Relaxed structures from a DFT study of the reaction Ga-O + CH3OH → Ga-OCH3 + H-O of one molecule with one Ga-O bond in amorphous InGaZnO4

They can include metastable forms, forms that only their symmetry keeps from distorting, and reference structures, such as a clean host or a free molecule. Many lattices were held, and may come from another functional. Learned potentials proposed many of the starting structures, and made any amorphous part.

A cell of the film with the gas or its products, at a minimum along the reaction's path (1 C, 15 Ga, 4 H, 15 In, 61 O and 15 Zn atoms), relaxed in r2SCAN+rVV10:
111
Lattice="11.1948 -0.2622 -0.1347 -0.2633 10.8024 -0.077 -0.1299 -0.0784 10.6733" pbc="T T T"
O 1.142 3.934 0.045
O -0.053 9.952 0.007
O 5.053 0.519 0.064
O 9.517 7.492 0.14
O 10.214 1.802 0.2
O 7.986 10.161 0.201
O 3.914 3.008 0.35
O 3.751 6.278 0.278
O 7.149 2.715 0.368
Ga 0.123 7.316 0.645
Ga 3.137 8.016 0.636
Ga 9.54 9.272 0.639
Zn 8.409 1.242 0.784
Ga 5.512 6.173 0.842
Zn 8.266 6.25 0.84
Zn 6.23 9.18 0.809
Zn 2.762 4.694 0.853
Zn 0.441 0.929 0.979
In 10.509 3.863 1.069
In 3.429 1.055 1.357
O 1.596 7.945 1.59
O 4.559 8.538 1.639
O 6.804 7.304 1.757
O 5.607 4.684 1.881
O 11.017 5.836 1.895
O 8.588 4.72 1.952
Ga 7.174 3.519 2.089
O 6.39 10.606 2.336
O 10.155 9.549 2.374
O 8.583 1.998 2.608
O 2.93 10.37 2.719
H 8.669 -0.14 2.783
O 0.921 1.234 2.839
O 2.542 4.732 2.816
H 7.669 9.086 2.907
O 11.043 3.375 3.019
H 5.97 -0.005 3.131
C 7.527 10.157 3.065
O 3.381 2.279 3.216
Zn 10.338 1.501 3.311
In 1.511 6.617 3.344
O 6.168 2.708 3.448
Ga 4.196 8.991 3.412
Zn 1.086 10.123 3.384
Ga 1.614 3.099 3.457
In 4.6 4.132 3.632
Zn 9.806 5.299 3.584
Ga 6.912 7.025 3.6
O 8.754 7.078 3.907
Ga 9.857 8.567 3.91
H 7.438 10.364 4.125
O 3.162 7.652 4.205
O 0.467 8.437 4.261
O 4.881 10.539 4.37
Ga 3.778 0.949 4.491
O 6.183 5.582 4.475
O 5.747 8.196 4.454
In 7.807 2.237 4.649
O 8.856 4.193 4.935
O 0.437 5.757 4.982
O 9.872 1.567 5.219
O 2.265 0.017 5.285
O 1.298 3.016 5.329
O 3.685 4.751 5.416
O 9.401 9.542 5.418
Zn 10.52 3.398 5.576
In 4.322 6.824 5.804
O 7.569 0.556 5.98
O 4.082 1.918 6.037
Zn 0.501 7.501 6.026
In 6.017 9.693 6.034
In 7.399 5.154 6.122
O 6.666 3.132 6.287
In 1.747 4.783 6.465
Ga 2.524 9.643 6.541
Ga 9.537 0.424 6.694
In 2.076 1.691 6.783
O 10.005 6.948 6.808
Ga 8.97 8.417 6.844
O 4.175 8.86 6.826
O 2.364 6.682 6.932
In 4.697 3.7 7.047
O 7.149 8.147 7.033
O 5.43 5.755 7.254
O 1.016 8.945 7.362
Ga 6.974 1.702 7.508
O -0.129 4.261 7.549
O 0.248 1.214 7.853
O 8.78 1.791 7.943
O 2.725 3.446 7.943
O 2.957 0.14 8.031
O 8.021 5.454 8.028
O 9.15 9.861 8.019
O 6.259 0.062 8.114
In 10.079 5.634 8.412
Zn 6.436 6.876 8.545
Zn 1.897 7.447 8.583
O 5.891 2.865 8.698
In 10.477 2.521 8.916
Zn 7.416 9.742 8.916
In 4.335 9.935 8.961
In 0.802 10.36 8.957
Zn 7.455 4.113 9.456
O 0.483 6.71 9.634
O 5.88 8.55 9.589
Zn 2.279 2.782 9.686
O 2.695 8.814 9.729
O 9.436 4.206 9.877
O 6.629 5.75 10.206
Ga 5.353 2.216 10.345
O 1.877 1.022 10.472

A cell of the film with the gas or its products, at a minimum along the reaction's path (1 C, 15 Ga, 4 H, 15 In, 61 O and 15 Zn atoms), relaxed in r2SCAN+rVV10:
111
Lattice="11.1948 -0.2622 -0.1347 -0.2633 10.8024 -0.077 -0.1299 -0.0784 10.6733" pbc="T T T"
O 1.086 3.839 -0.016
O 3.656 6.101 0.039
O 5.097 0.506 0.057
O -0.068 9.972 0.065
O 10.216 1.784 0.2
O 7.947 10.223 0.208
O 9.486 7.584 0.328
O 7.137 2.767 0.394
O 3.928 2.957 0.392
Ga 3.016 7.809 0.451
Ga 0.057 7.303 0.659
Zn 6.23 9.115 0.748
Ga 9.512 9.389 0.717
Zn 8.407 1.299 0.773
Zn 2.719 4.611 0.814
Zn 8.218 6.265 0.848
Ga 5.399 6.282 0.86
Zn 0.49 0.978 0.969
In 10.477 3.815 1.114
In 3.5 1.006 1.408
O 4.529 8.066 1.443
O 1.569 7.93 1.54
O 6.854 7.329 1.799
O 5.571 4.771 1.887
O 8.591 4.742 1.975
O -0.153 6.035 2.025
Ga 7.138 3.602 2.096
O 9.956 9.892 2.473
O 5.947 10.066 2.457
O 8.601 1.959 2.611
H 8.079 0.08 2.706
H 7.769 9.118 2.712
O 3.185 10.254 2.734
O 1.11 1.135 2.805
O 2.529 4.666 2.776
O 11.054 3.187 3.008
C 7.258 10.036 3
Ga 4.393 8.844 3.175
Zn 10.355 1.228 3.264
O 3.454 2.261 3.251
In 1.555 6.585 3.292
Ga 1.637 3.017 3.439
Zn 1.332 10.09 3.425
O 6.2 2.779 3.465
In 4.6 4.18 3.628
Zn 9.785 5.4 3.591
Ga 6.968 7.094 3.627
H 5.724 0.005 3.778
O 8.811 7.188 3.914
Ga 9.876 8.715 3.902
O 3.25 7.593 4.063
H 7.29 10.112 4.087
O 0.479 8.484 4.152
O 6.213 5.655 4.49
O 5.737 8.254 4.478
Ga 3.832 1.063 4.613
In 7.859 2.227 4.632
O 5.322 0.047 4.691
O 8.876 4.221 4.915
O 0.437 5.768 4.914
O 9.938 1.543 5.189
O 2.354 0.045 5.288
O 1.357 3.013 5.322
Zn 10.574 3.389 5.428
O 3.698 4.779 5.414
O 9.491 9.577 5.477
In 4.333 6.857 5.764
Zn 0.49 7.53 5.94
O 7.663 0.567 6.016
In 7.411 5.152 6.122
In 6.09 9.7 6.115
O 4.058 1.987 6.169
O 6.677 3.139 6.276
In 1.749 4.799 6.442
Ga 2.543 9.666 6.566
Ga 9.576 0.456 6.713
In 2.06 1.726 6.845
O 2.327 6.73 6.841
O 10.036 6.943 6.786
O 4.195 8.881 6.813
Ga 9.022 8.429 6.865
O 7.202 8.117 6.997
In 4.703 3.762 7.1
O 5.423 5.795 7.247
O 0.989 8.987 7.311
Ga 7.016 1.737 7.508
O -0.129 4.257 7.49
O 0.265 1.218 7.896
O 8.817 1.819 7.975
O 2.711 3.505 7.985
O 8.007 5.47 8.04
O 2.953 0.146 8.053
O 6.273 0.097 8.115
O 9.178 9.864 8.052
In 10.073 5.598 8.366
Zn 6.437 6.891 8.542
Zn 1.804 7.446 8.497
O 5.915 2.892 8.713
In 10.522 2.566 8.94
Zn 7.451 9.814 8.941
In 4.336 9.949 8.964
In 0.79 10.333 8.99
Zn 7.435 4.169 9.496
O 5.904 8.582 9.536
O 0.411 6.762 9.62
Zn 2.324 2.712 9.694
O 2.663 8.789 9.652
O 9.428 4.237 9.905
O 6.57 5.811 10.239
Ga 5.366 2.214 10.346
O 1.95 0.958 10.498

A cell of the film after the reaction (1 C, 15 Ga, 4 H, 15 In, 61 O and 15 Zn atoms), relaxed in r2SCAN+rVV10:
111
Lattice="11.1948 -0.2622 -0.1347 -0.2633 10.8024 -0.077 -0.1299 -0.0784 10.6733" pbc="T T T"
O 1.08 3.833 -0.025
O 3.652 6.094 0.033
O 5.098 0.506 0.063
O -0.067 9.969 0.067
O 10.214 1.782 0.204
O 7.945 10.225 0.207
O 9.483 7.588 0.334
O 7.136 2.771 0.398
O 3.925 2.955 0.395
Ga 3.008 7.8 0.438
Ga 0.053 7.306 0.659
Zn 6.232 9.117 0.743
Ga 9.511 9.393 0.718
Zn 8.403 1.3 0.775
Zn 2.71 4.608 0.809
Ga 5.394 6.281 0.856
Zn 8.214 6.269 0.854
Zn 0.488 0.976 0.971
In 10.472 3.814 1.115
In 3.5 1.004 1.416
O 4.525 8.069 1.423
O 1.57 7.929 1.537
O 6.845 7.329 1.802
O 5.567 4.774 1.887
O 8.59 4.745 1.977
O -0.154 6.033 2.023
Ga 7.138 3.605 2.1
O 9.952 9.898 2.475
O 5.947 10.058 2.459
O 8.595 1.956 2.615
H 8.074 0.082 2.712
H 7.773 9.117 2.694
O 1.117 1.128 2.804
O 2.523 4.659 2.771
O 3.201 10.258 2.757
O 11.054 3.177 3.003
C 7.259 10.028 2.996
Ga 4.393 8.826 3.159
Zn 10.352 1.223 3.265
O 3.455 2.26 3.255
In 1.553 6.579 3.288
Ga 1.637 3.009 3.439
Zn 1.339 10.09 3.432
O 6.2 2.791 3.47
In 4.593 4.183 3.626
Zn 9.784 5.401 3.594
Ga 6.966 7.099 3.631
H 5.73 0 3.766
O 8.811 7.192 3.911
Ga 9.879 8.718 3.902
O 3.259 7.57 4.046
O 0.482 8.483 4.147
H 7.295 10.088 4.084
O 6.208 5.664 4.496
O 5.729 8.262 4.477
Ga 3.844 1.059 4.615
In 7.852 2.217 4.635
O 5.372 0.103 4.694
O 8.873 4.218 4.914
O 0.432 5.768 4.911
O 9.939 1.542 5.19
O 2.361 0.044 5.29
O 1.353 3.015 5.321
Zn 10.569 3.387 5.431
O 3.697 4.778 5.415
O 9.499 9.577 5.479
In 4.336 6.857 5.763
Zn 0.488 7.532 5.936
O 7.679 0.564 6.03
In 7.41 5.149 6.121
In 6.091 9.709 6.113
O 4.054 1.988 6.173
O 6.678 3.135 6.281
In 1.747 4.8 6.439
Ga 2.544 9.669 6.572
Ga 9.583 0.457 6.719
In 2.058 1.728 6.844
O 2.326 6.734 6.834
O 10.037 6.943 6.786
O 4.196 8.884 6.808
Ga 9.022 8.43 6.866
O 7.201 8.12 6.989
In 4.702 3.761 7.101
O 5.421 5.794 7.249
O 0.987 8.99 7.31
Ga 7.022 1.739 7.516
O -0.129 4.258 7.489
O 0.266 1.217 7.898
O 8.822 1.82 7.985
O 2.709 3.506 7.987
O 8.006 5.472 8.04
O 2.953 0.149 8.058
O 6.27 0.101 8.117
O 9.18 9.862 8.055
In 10.072 5.597 8.365
Zn 6.438 6.893 8.538
Zn 1.797 7.445 8.49
O 5.915 2.894 8.717
In 10.526 2.569 8.946
Zn 7.451 9.818 8.938
In 4.337 9.952 8.967
In 0.792 10.333 8.992
Zn 7.433 4.173 9.499
O 5.907 8.584 9.532
O 0.41 6.763 9.621
O 2.662 8.787 9.644
Zn 2.327 2.705 9.694
O 9.427 4.239 9.906
O 6.569 5.816 10.239
Ga 5.365 2.216 10.35
O 1.952 0.954 10.504

A cell of the film with the gas or its products, at a minimum along the reaction's path (1 C, 15 Ga, 4 H, 15 In, 61 O and 15 Zn atoms), relaxed in r2SCAN+rVV10:
111
Lattice="11.1948 -0.2622 -0.1347 -0.2633 10.8024 -0.077 -0.1299 -0.0784 10.6733" pbc="T T T"
O 1.164 3.995 -0.005
O 5.128 0.592 0.079
O -0.008 9.966 0.06
O 7.912 10.239 0.13
O 10.288 1.844 0.174
O 7.199 2.783 0.337
O 3.941 3.065 0.319
O 3.796 6.347 0.318
O 9.505 7.631 0.265
Ga 0.131 7.456 0.646
Ga 3.206 8.101 0.636
Ga 9.512 9.436 0.628
Zn 8.482 1.336 0.696
Zn 6.33 9.008 0.691
Zn 2.768 4.751 0.843
Ga 5.552 6.117 0.815
Zn 8.305 6.294 0.846
Zn 0.505 0.973 0.998
In 10.549 3.923 1.085
In 3.483 1.113 1.354
O 1.654 7.999 1.57
O 4.603 8.736 1.634
O 6.779 7.311 1.748
O 5.632 4.635 1.833
O 8.622 4.77 1.951
O -0.158 6.169 1.998
Ga 7.231 3.536 2.09
H 7.677 10.589 2.137
O 9.852 10.002 2.37
O 8.605 2.027 2.565
H 6.228 9.657 2.622
O 1.005 1.274 2.843
O 2.567 4.798 2.798
O 2.967 10.474 2.75
C 6.975 10.387 2.924
O -0.124 3.629 3.149
Zn 10.333 1.388 3.239
O 3.441 2.353 3.207
H 6.701 0.489 3.277
In 1.518 6.693 3.303
Ga 1.652 3.14 3.437
Ga 4.16 9.067 3.445
O 6.224 2.721 3.458
Zn 1.152 10.223 3.488
In 4.663 4.176 3.633
Zn 9.791 5.502 3.559
Ga 6.924 7.103 3.61
O 8.761 7.251 3.86
Ga 9.667 8.89 3.864
O 7.695 9.821 4.01
O 0.294 8.589 4.077
O 3.024 7.831 4.283
O 6.349 5.531 4.361
Ga 3.836 1.019 4.487
O 5.627 8.099 4.491
O 4.789 10.485 4.543
In 7.909 2.365 4.65
H 7.826 10.54 4.718
O 8.946 4.311 4.909
O 0.48 5.898 4.967
O 9.929 1.635 5.186
O 2.287 0.121 5.316
O 1.372 3.11 5.317
Zn 10.62 3.478 5.429
O 3.736 4.85 5.389
O 9.702 9.684 5.575
In 4.274 6.913 5.832
O 7.652 0.603 5.94
Zn 0.443 7.703 5.885
O 4.136 2.024 6.014
In 6.039 9.709 6.028
In 7.462 5.238 6.094
O 6.75 3.201 6.283
In 1.773 4.878 6.454
Ga 2.594 9.724 6.536
Ga 9.712 0.528 6.743
In 2.137 1.78 6.781
O 10.044 7.013 6.782
Ga 9.097 8.533 6.907
O 4.208 8.903 6.912
In 4.753 3.786 7.026
O 2.444 6.709 7.002
O 7.263 8.274 7.027
O 5.513 5.829 7.187
O 1.068 9.003 7.322
Ga 7.042 1.763 7.484
O -0.093 4.318 7.504
O 0.3 1.288 7.848
O 8.844 1.849 7.947
O 2.776 3.523 7.934
O 2.987 0.218 8.037
O 8.072 5.524 8.012
O 6.295 0.138 8.074
O 9.262 9.939 8.124
In 10.134 5.684 8.369
Zn 6.496 6.923 8.499
Zn 1.901 7.534 8.579
O 5.94 2.933 8.675
Zn 7.446 9.81 8.84
In 10.55 2.621 8.915
In 4.37 10.018 8.962
In 0.82 10.402 8.962
Zn 7.514 4.167 9.428
O 5.899 8.574 9.495
O 0.454 6.847 9.627
Zn 2.325 2.824 9.666
O 2.725 8.891 9.734
O 9.485 4.278 9.876
O 6.683 5.801 10.183
Ga 5.395 2.294 10.326
O 1.917 1.064 10.465

A cell of the film with the gas or its products, at a minimum along the reaction's path (1 C, 15 Ga, 4 H, 15 In, 61 O and 15 Zn atoms), relaxed in r2SCAN+rVV10:
111
Lattice="11.1948 -0.2622 -0.1347 -0.2633 10.8024 -0.077 -0.1299 -0.0784 10.6733" pbc="T T T"
O 5.068 0.588 0.049
O 1.179 4.001 0.033
O -0.04 9.998 0.032
O 10.261 1.857 0.198
O 9.541 7.567 0.187
O 7.971 10.22 0.197
O 3.944 3.068 0.346
O 3.794 6.347 0.334
O 7.186 2.76 0.351
Ga 0.159 7.403 0.648
Ga 3.194 8.094 0.669
Ga 9.533 9.351 0.657
Zn 8.463 1.3 0.752
Zn 6.219 9.304 0.781
Zn 2.787 4.752 0.861
Ga 5.558 6.194 0.856
Zn 8.298 6.311 0.861
Zn 0.474 0.974 0.994
In 10.558 3.928 1.07
In 3.459 1.114 1.363
O 1.633 8.033 1.598
O 4.608 8.658 1.672
O 6.812 7.339 1.769
O 5.653 4.685 1.877
O 8.635 4.772 1.959
O -0.125 6.161 2.021
Ga 7.234 3.561 2.075
O 6.499 0.07 2.361
O 10.012 9.753 2.402
O 8.62 2.041 2.595
H 6.316 1.005 2.668
O 0.978 1.273 2.845
O 2.578 4.795 2.82
O 2.999 10.479 2.775
H 8.506 -0.085 2.87
H 7.29 9.25 2.912
O -0.122 3.664 3.148
C 7.282 10.326 3.086
O 3.418 2.347 3.226
Zn 10.368 1.495 3.288
In 1.561 6.699 3.334
O 6.202 2.621 3.376
Ga 1.648 3.162 3.46
Ga 4.275 9.096 3.456
Zn 1.158 10.208 3.455
In 4.649 4.148 3.636
Zn 9.861 5.374 3.594
Ga 6.942 7.038 3.605
O 8.783 7.154 3.881
Ga 9.832 8.681 3.891
H 7.125 10.522 4.136
O 3.171 7.769 4.223
O 0.445 8.54 4.215
O 6.294 5.521 4.413
Ga 3.81 0.993 4.499
O 5.781 8.168 4.525
O 4.804 10.499 4.604
In 7.862 2.294 4.657
O 8.911 4.241 4.935
O 0.477 5.856 4.962
O 9.91 1.6 5.206
O 2.263 0.102 5.321
O 1.325 3.09 5.331
O 3.724 4.837 5.4
O 9.379 9.605 5.428
Zn 10.559 3.424 5.572
In 4.313 6.903 5.823
O 7.597 0.617 6.007
O 4.092 2.026 6.014
Zn 0.529 7.602 5.998
In 7.441 5.196 6.123
In 6.052 9.72 6.103
O 6.69 3.182 6.262
In 1.768 4.855 6.454
Ga 2.582 9.722 6.548
Ga 9.544 0.484 6.697
In 2.107 1.767 6.794
O 10.048 7.01 6.801
O 2.378 6.739 6.944
Ga 9.028 8.484 6.871
O 4.192 8.88 6.919
In 4.723 3.778 7.041
O 7.209 8.233 7.123
O 5.481 5.823 7.228
O 1.056 9.018 7.357
Ga 6.998 1.761 7.508
O -0.097 4.32 7.539
O 0.287 1.289 7.867
O 8.809 1.876 7.937
O 2.756 3.526 7.947
O 2.989 0.214 8.042
O 8.062 5.504 8.025
O 9.211 9.935 8.039
O 6.29 0.125 8.142
In 10.121 5.69 8.405
Zn 6.458 6.92 8.563
Zn 1.923 7.528 8.588
O 5.921 2.937 8.685
In 10.515 2.584 8.915
Zn 7.443 9.773 8.908
In 4.351 9.988 8.967
In 0.815 10.422 8.965
Zn 7.505 4.162 9.45
O 0.501 6.793 9.634
O 5.884 8.592 9.598
Zn 2.311 2.835 9.684
O 2.715 8.875 9.759
O 9.479 4.266 9.878
O 6.669 5.787 10.212
Ga 5.379 2.28 10.329
O 1.902 1.076 10.48

A cell of the film with the gas or its products, at a minimum along the reaction's path (1 C, 15 Ga, 4 H, 15 In, 61 O and 15 Zn atoms), relaxed in r2SCAN+rVV10:
111
Lattice="11.1948 -0.2622 -0.1347 -0.2633 10.8024 -0.077 -0.1299 -0.0784 10.6733" pbc="T T T"
O 1.153 4.005 -0.036
O -0.042 9.992 -0.01
O 5.11 0.605 0.069
O 7.904 10.245 0.109
O 10.278 1.868 0.201
O 9.497 7.607 0.198
O 7.201 2.773 0.346
O 3.935 3.081 0.313
O 3.801 6.362 0.311
Ga 0.129 7.449 0.61
Ga 3.2 8.112 0.63
Ga 9.494 9.413 0.564
Zn 8.473 1.325 0.714
Zn 6.325 9.017 0.713
Zn 2.773 4.763 0.83
Ga 5.563 6.133 0.815
Zn 8.308 6.288 0.873
Zn 0.479 0.956 1.01
In 10.541 3.941 1.076
In 3.485 1.129 1.358
O 1.633 8.029 1.544
O 4.582 8.739 1.648
O 6.784 7.326 1.741
O 5.626 4.63 1.806
O 8.634 4.74 1.938
O -0.15 6.176 1.961
Ga 7.225 3.541 2.094
O 9.91 9.895 2.305
H 8.144 -0.154 2.414
H 6.215 9.981 2.414
O 8.613 2.014 2.586
O 2.926 10.495 2.747
O 2.558 4.827 2.784
O 0.966 1.302 2.857
O 11.064 3.42 3.019
C 7.106 10.288 2.99
O 3.424 2.387 3.198
Zn 10.345 1.475 3.277
In 1.493 6.716 3.285
Ga 1.648 3.18 3.442
Ga 4.12 9.079 3.448
O 6.214 2.733 3.454
Zn 1.105 10.236 3.485
H 6.962 0.313 3.645
In 4.679 4.22 3.626
Zn 9.827 5.347 3.588
Ga 6.946 7.268 3.631
Ga 9.636 8.682 3.683
O 7.609 9.262 3.8
O 8.814 7.037 3.881
O 0.274 8.591 4.101
O 6.349 5.608 4.313
O 2.938 7.888 4.303
Ga 3.82 1.043 4.466
O 5.498 8.077 4.533
O 4.796 10.526 4.489
In 7.871 2.265 4.649
O 8.916 4.196 4.932
O 0.472 5.888 4.955
H 8.655 10.076 5.149
O 9.958 1.59 5.248
O 2.27 0.145 5.305
O 1.34 3.12 5.318
O 3.716 4.863 5.38
O 9.513 9.658 5.406
Zn 10.582 3.442 5.534
In 4.234 6.929 5.836
Zn 0.5 7.685 5.885
O 7.698 0.574 5.996
O 4.112 2.035 6.003
In 7.424 5.215 6.031
In 6.057 9.724 5.95
O 6.708 3.175 6.265
In 1.761 4.889 6.439
Ga 2.595 9.753 6.518
In 2.122 1.796 6.769
O 10.077 7.081 6.785
Ga 9.681 0.678 6.888
Ga 9.053 8.529 6.898
O 4.206 8.945 6.907
In 4.735 3.791 7.023
O 2.377 6.755 6.962
O 7.235 8.29 7.028
O 5.475 5.831 7.186
O 1.048 9.066 7.299
Ga 7.014 1.773 7.497
O -0.096 4.352 7.52
O 0.286 1.341 7.892
O 2.758 3.541 7.925
O 8.055 5.531 7.947
O 2.985 0.255 8.031
O 8.809 1.961 8.027
O 9.225 9.988 8.034
O 6.277 0.152 8.075
In 10.101 5.722 8.354
Zn 6.467 6.913 8.494
Zn 1.881 7.574 8.56
O 5.926 2.956 8.681
Zn 7.404 9.811 8.828
In 4.369 10.024 8.949
In 10.59 2.691 8.976
In 0.87 10.435 8.968
Zn 7.515 4.177 9.401
O 5.885 8.571 9.507
O 0.458 6.844 9.595
Zn 2.339 2.825 9.659
O 2.716 8.91 9.724
O 9.472 4.331 9.873
O 6.692 5.804 10.176
Ga 5.396 2.307 10.334
O 1.904 1.085 10.49

A cell of the film after the reaction (1 C, 15 Ga, 4 H, 15 In, 61 O and 15 Zn atoms), relaxed in r2SCAN+rVV10:
111
Lattice="11.1948 -0.2622 -0.1347 -0.2633 10.8024 -0.077 -0.1299 -0.0784 10.6733" pbc="T T T"
O 5.097 0.603 0.043
O 1.149 4.009 -0.045
O -0.064 10.021 -0.031
O 10.256 1.863 0.165
O 9.492 7.628 0.206
O 7.891 10.249 0.166
O 7.182 2.786 0.322
O 3.924 3.087 0.297
O 3.792 6.375 0.313
Ga 0.118 7.448 0.59
Ga 3.182 8.124 0.602
Ga 9.499 9.427 0.597
Zn 8.453 1.337 0.707
Zn 6.314 9.031 0.706
Zn 2.762 4.769 0.817
Ga 5.557 6.154 0.818
Zn 8.3 6.311 0.876
Zn 0.48 0.989 0.967
In 10.533 3.935 1.039
In 3.476 1.136 1.338
O 1.615 8.055 1.521
O 4.575 8.764 1.603
O 5.619 4.646 1.799
O 6.783 7.346 1.752
O 8.627 4.749 1.917
O -0.145 6.166 1.927
Ga 7.215 3.549 2.074
O 9.937 9.903 2.338
H 8.206 -0.174 2.511
H 6.315 9.884 2.508
O 8.591 2.022 2.559
O 2.911 10.49 2.716
O 0.962 1.31 2.813
O 2.549 4.825 2.77
O 11.044 3.413 2.985
C 7.171 10.265 3.09
Zn 10.329 1.463 3.243
O 3.412 2.384 3.178
In 1.48 6.716 3.256
O 6.199 2.736 3.43
Ga 1.629 3.177 3.413
Ga 4.117 9.086 3.413
Zn 1.086 10.21 3.402
In 4.662 4.215 3.609
Zn 9.82 5.339 3.566
Ga 6.962 7.256 3.642
H 6.984 0.297 3.702
Ga 9.604 8.738 3.76
O 8.828 7.047 3.885
O 7.682 9.28 3.955
O 0.265 8.579 4.102
O 6.325 5.615 4.322
O 2.939 7.878 4.26
Ga 3.794 1.041 4.45
O 5.488 8.088 4.462
O 4.772 10.527 4.48
In 7.852 2.277 4.628
O 8.898 4.205 4.922
O 0.457 5.848 4.911
O 9.921 1.589 5.193
O 2.235 0.138 5.269
O 1.321 3.106 5.289
O 3.7 4.87 5.361
Zn 10.56 3.423 5.511
O 9.831 9.654 5.554
In 4.234 6.934 5.797
H 10.79 9.575 5.774
Zn 0.51 7.597 5.871
In 6.097 9.711 5.897
O 7.659 0.605 5.997
O 4.078 2.037 5.985
In 7.411 5.227 6.03
O 6.679 3.192 6.245
In 1.751 4.87 6.409
Ga 2.6 9.751 6.471
Ga 9.551 0.607 6.779
In 2.087 1.785 6.75
O 10.086 7.062 6.799
O 2.321 6.77 6.903
O 7.218 8.181 6.88
Ga 9.014 8.482 6.918
O 4.206 8.934 6.867
In 4.713 3.794 7.002
O 5.435 5.838 7.185
O 1.008 9.104 7.222
Ga 6.977 1.784 7.478
O -0.106 4.324 7.495
O 0.245 1.289 7.842
O 2.735 3.54 7.901
O 8.035 5.534 7.948
O 2.979 0.24 7.995
O 8.78 1.931 7.983
O 9.119 9.96 8.03
O 6.259 0.153 8.065
In 10.094 5.684 8.343
Zn 6.455 6.916 8.474
Zn 1.846 7.578 8.516
O 5.901 2.964 8.663
In 10.545 2.635 8.916
Zn 7.378 9.87 8.88
In 4.357 10.018 8.915
In 0.867 10.439 8.944
Zn 7.491 4.188 9.404
O 5.907 8.587 9.479
Zn 2.321 2.843 9.64
O 0.442 6.851 9.571
O 2.698 8.898 9.679
O 9.46 4.298 9.84
O 6.685 5.827 10.176
Ga 5.378 2.306 10.312
O 1.908 1.089 10.452

A cell of the film with the gas or its products, at a minimum along the reaction's path (1 C, 15 Ga, 4 H, 15 In, 61 O and 15 Zn atoms), relaxed in r2SCAN+rVV10:
111
Lattice="11.1948 -0.2622 -0.1347 -0.2633 10.8024 -0.077 -0.1299 -0.0784 10.6733" pbc="T T T"
O -0.129 9.896 0.013
O 1.128 4.011 0.069
O 5.06 0.627 0.19
O 7.872 10.213 0.165
O 10.24 1.858 0.262
Ga 9.357 9.144 0.281
O 7.167 2.773 0.439
O 3.891 3.103 0.428
O 3.744 6.418 0.458
Zn 8.278 6.275 0.802
Ga 0.073 7.588 0.838
Ga 3.176 8.178 0.78
Zn 6.298 9.08 0.772
Zn 8.486 1.327 0.904
Zn 2.692 4.82 0.896
Ga 5.511 6.154 0.884
Zn 0.366 0.877 1.06
In 10.521 3.96 1.146
In 3.4 1.17 1.456
O 1.635 8.155 1.747
O 4.643 8.807 1.705
O 6.812 7.32 1.786
O 5.623 4.711 1.955
O 8.596 4.864 2.029
O 9.859 8.6 2.046
O -0.138 6.199 2.106
Ga 7.202 3.589 2.175
H 9.385 9.896 2.393
O 9.132 -0.058 2.714
H 7.069 0.269 2.733
O 8.554 2.291 2.701
H 7.349 9.36 2.779
O 0.682 0.841 2.904
O 2.599 4.93 2.885
O 3.035 10.544 2.878
O -0.051 3.569 3.137
C 7.56 10.394 3.074
O 3.238 2.403 3.312
In 1.558 6.768 3.431
Zn 10.339 1.517 3.461
O 6.103 2.728 3.51
Ga 4.329 9.161 3.514
Ga 6.907 7.035 3.635
Zn 1.228 10.108 3.594
Ga 1.677 3.434 3.671
In 4.618 4.202 3.729
Zn 9.823 5.338 3.655
Ga 9.833 8.413 3.93
O 8.68 6.99 4.19
H 7.532 10.445 4.158
O 3.202 7.848 4.289
O 0.456 8.491 4.343
Ga 3.834 1.034 4.532
O 6.154 5.618 4.532
O 5.822 8.266 4.502
O 5.228 -0.155 4.586
In 7.772 2.309 4.722
O 8.874 4.242 5.002
O 0.475 5.834 5.032
O 9.381 9.547 5.323
O 2.323 0.103 5.405
O 9.885 1.68 5.355
O 1.254 3.156 5.475
O 3.632 4.861 5.488
Zn 10.471 3.496 5.796
In 4.306 6.924 5.87
O 7.621 0.65 6.096
O 4.076 2.066 6.055
Zn 0.534 7.572 6.141
In 6.045 9.785 6.096
In 7.442 5.254 6.16
O 6.677 3.227 6.365
In 1.723 4.896 6.639
Ga 2.589 9.735 6.653
Ga 9.535 0.588 6.825
In 2.104 1.784 6.846
Ga 9.015 8.52 6.815
O 4.219 8.929 6.929
O 10.065 7.064 6.957
In 4.702 3.807 7.108
O 2.364 6.794 7.056
O 7.199 8.295 7.143
O 5.448 5.847 7.275
O 1.06 9.051 7.451
Ga 6.977 1.807 7.599
O -0.147 4.449 7.7
O 0.278 1.348 7.959
O 2.742 3.526 8.04
O 9.191 9.961 8.025
O 2.991 0.258 8.131
O 8.78 1.929 8.072
O 8.039 5.529 8.078
O 6.235 0.169 8.175
Zn 6.462 6.92 8.578
In 10.061 5.869 8.662
Zn 1.893 7.552 8.726
O 5.87 2.952 8.775
Zn 7.372 9.78 8.83
In 10.509 2.67 9.023
In 0.816 10.458 9.027
In 4.346 10.048 9.078
Zn 7.47 4.152 9.474
O 5.853 8.572 9.581
Zn 2.276 2.815 9.767
O 0.567 6.831 9.875
O 2.715 8.938 9.854
O 9.416 4.3 9.987
O 6.581 5.764 10.225
Ga 5.356 2.32 10.447
O 9.302 7.292 10.409
O 1.829 1.064 10.592
